r2SCAN predicts that C on Si's site next to a vacancy of N in β-Si3N4 [P63/m] (charge -1, on the N site with 3 Si at 1.73 to 1.74 Å, atom: Si with 3 N at 1.78 to 1.79 Å and 1 Si at 2.48 Å, 1.5 Å from the defect) (remark: the vacancy's electrons may be shared out unevenly) has a Bader charge of Si (ground state) of 2.21 e and a change in the Bader charge of Si (from the perfect crystal) of -0.87 e.
B3LYP-D4/C-PCM predicts that TS1 for H3PO4-assisted Si–N hydrolysis of Si(NHSiH3)2(OH)-NHSiH3 (Si3N4 cluster model) in water (3 further explicit waters, etchant at 1 mol/L, associative path; at this point: Si-O forms) has a Si-N distance (bond to the leaving group) of 1.844 Å, a magnitude of the imaginary frequency of 82 cm-1, a Si-O distance (forming bond) of 2.214 Å and an angle between the forming bond and the bond to the leaving group of 81 degrees.
ωB97X-D3(BJ) predicts that gaseous MoO2(SiH3)F (remark: a species has a lower, rearranged form) has a dipole moment of 1.85 D.
r²SCAN+rVV10 with HSE06 band edges predicts that interstitial Cu in ZnTe [F-43m] (remark: a lower state may be missing; the guest may have taken a host atom's site; a further charge may be stable) has a lowest stable charge of -1 e.
ωB97M(2)//PBE0-D3(BJ) predicts that the gas-phase reaction InMe2(NiPr2) → InHMe2 + iPrN=CMe2 (remark: not checked against measurements) has an activation enthalpy at 298 K (one step) of 121.1 kJ/mol.
transition-state theory on ωB97M-V//PBE0-D3(BJ) predicts that the gas-phase reaction AlMe2(OiPr) → AlMe2(OH) + propene (remark: not checked against measurements) has a log10 of the high-pressure rate constant in s⁻¹ (200 °C) of -15.7, a log10 of the high-pressure rate constant in s⁻¹ (300 °C) of -10.6 and a log10 of the high-pressure rate constant in s⁻¹ (400 °C) of -6.9.
rev-vdW-DF2 gives orthorhombic Ru2Si3 a highest phonon frequency, without LO-TO splitting of 500 cm-1, a zero-point energy of 0.050 eV/atom and a vibrational entropy at 298 K per mole of formula units of 114.4 J/(mol K).
r²SCAN with semicore states gives a Zn atom (bonded to 4 O at 1.91 to 2.13 Å) in amorphous In-Zn-O with In:Zn = 1:5 (defect-free, quenched sample 1) (remark: such values missed their lab check; a learned potential made the glass) a quadrupole coupling C_Q of ⁶⁷Zn of 28.1 MHz.
ωB97X-D3(BJ) predicts that gaseous MgH(tBu) (name: (tert-butyl)hydridomagnesium) has a zero-point energy of 3.407 eV.
PBEsol gives a vanadium interstitial in 4H-SiC (in the lowest form on its migration path) (remark: the supercell may bias an open shell's anisotropy; not checked against measurements) a lowest principal value of the elastic dipole (positive if it expands the crystal) (charge +2, Fermi level at the valence band top) of 1.7 eV, a middle principal value of the elastic dipole (positive if it expands the crystal) (charge +2, Fermi level at the valence band top) of 19.2 eV and a highest principal value of the elastic dipole (positive if it expands the crystal) (charge +2, Fermi level at the valence band top) of 19.2 eV.
r²SCAN-D4/SMD//B3LYP-D4 gives the aqueous cleavage of the Si-N bond of SiF3-N(SiH3)2 (a cluster model of silicon nitride) by HF with H3PO4 (3 further explicit waters, etchant at 1 mol/L, its parts already together, associative path) (remark: this method missed its lab check) a Gibbs energy of the reactant complex relative to the separated reactants (25 °C) of 30.4 kJ/mol, a Gibbs energy of the first transition state relative to the separated reactants (Si-F forms and H transfer, 25 °C) of 29.2 kJ/mol, a Gibbs energy of the first intermediate relative to the separated reactants (adduct, 25 °C) of 1.6 kJ/mol, a Gibbs energy of the second transition state relative to the separated reactants (2 H transfers, 25 °C) of 19.1 kJ/mol, a Gibbs energy of the second intermediate relative to the separated reactants (adduct, 25 °C) of 4.2 kJ/mol and a Gibbs energy of the third transition state relative to the separated reactants (Si-O forms, 25 °C) of 13.0 kJ/mol.
LC-ωPBE-D3(BJ)/SMD//B3LYP-D4 predicts that the acid hydrolysis of the Si–Si bond in the silicon cluster model Si(SiH3)2(OH)-SiH3 by H3O⁺ in aqueous solution (3 further explicit waters, etchant at 1 mol/L, direct path with no adduct) (remark: this method missed its lab check; the change with temperature is unreliable; probably too high, as the hydronium must stay beside the bond) has a log10 of the Eyring rate per bond in s⁻¹ (80 °C, 1 mol/L of etchant) of -14.7 and a log10 of the Eyring rate per bond in s⁻¹ (160 °C, 1 mol/L of etchant) of -11.7.